Within derived from Eliashberg theory (on r²SCAN's linear response, with PBEsol's spin-orbit correction), HfTi2N2 in #71 is found to have a clean-limit depairing current density of 2 MA/cm².